Within r2SCAN meta-GGA, LaSbO in C2/m is found to have an E$_{f}$ of -2.5 eV/atom.